DFT results

Formula	Space group	System	Method	Result
SrCa₃Pd₄Ag₄	Pmm2, #25	-	PET-OMat-S (machine-learned potential)	VRH shear modulus G 27.49 GPa; E_VRH 73.01 GPa; maximum zone-centre vibrational frequency of the computational cell 207.1 cm^-1; mixing energy relative to CaPdAg and SrPdAg in the Imma structure 1.856 meV atom⁻¹; isotropic Poisson ratio (VRH) 0.328; isotropic aggregate VP 3.930 km/s
Ni4AgCu4Sn3	Cm	Bi substituting for Sn (next to 2 Ag, 6 Cu and 4 Ni), 1 in 9	optPBE-vdW	mean density of states in a window of roughly ±0.4 eV centred on EF 0.531 states/eV per atom